Computed values

## N6VW5 (P-6m2), O-on-N substitution (site 1 of 3), 1 out of 24
r2SCAN results
substitution energy: -0.38 eV

## CsCl-type MnPd, Co-on-Pd substitution, 1 out of 16
r2SCAN results
density of states within about 0.4 eV of the Fermi level: 0.459 states/eV per atom
spin polarisation near the Fermi level: 1.67 %
net spin moment of the cell: 0.788 μB
largest spin moment on one atom: 4.281 μB

## RbLiO (Pnma), As substituting for O, 1 in 8
WC results
net spin moment of the cell: 1 μB
largest spin moment on one atom: 0.620 μB

## GaNb5Sb2 (C2/c), neutral Nb-on-Sb antisite, 32-atom supercell
HSE06 results
density of states within about 0.4 eV of the Fermi level: 0.469 states/eV per atom

## CsVS3, (100) film, about 10 Å thick (on the ordered crystal's own axes), with O for the outermost S
MS1 results
electron affinity: 3.57 eV

## STe3Zn4 (P-43m)
HSE06 results
theoretical band gap: 1.97 eV

## 2H-BaNiO3 (P63/mmc)
PBE0 results
theoretical widest gap near the Fermi level: 4.004 eV
theoretical gap between filled and empty levels: 4.004 eV

## CdS3Zn2 (R3m), (11-20) surface plane, t_film = 3.9 Å
PBEsol results
theoretical smallest direct gap: 2.657 eV